First-principles data

formula & system & theory & remark & result \\
\hline
bare a-HfO₂ & reaction [C6H5N]H* + Ru(EtCp)2 → [C6H5N]Ru(EtCp)* + EtCpH (Ru(EtCp)2 = bis(ethylcyclopentadienyl)ruthenium) at a full inhibitor layer of aniline (bound by aniline → C6H6N* + H*; 1.7 per nm²), supercell area of 1.19 nm² & r2SCAN+rVV10 & one patch of a glass that a learned potential made & length of the reacting H–C bond in the transition-state structure 1.36 Å; length of the reacting Ru–N bond in the transition-state structure 2.17 Å; length of the reacting N–H bond in the transition-state structure 1.41 Å; d(Ru–C)_TS, shortest of 5 reacting pairs 2.28 Å; longest of 5 reacting Ru–C distances in the TS geometry 3.52 Å \\
bare W(110) & reaction [C8H18O3P]H* + HfCl4 → [C8H18O3P]HfCl3* + HCl at a full inhibitor layer of octylphosphonic acid (bound by OctPO3H2 → PC8H18O3* + ½ H2; 5.4 per nm²), 1.48 nm² cell & optB88-vdW//r2SCAN+rVV10 & not checked against measurements; from a constrained structure, not a true saddle & E_TS − E(separated reactants) 3.93 eV; ΔE‡ (from the adsorbed state) 4.58 eV \\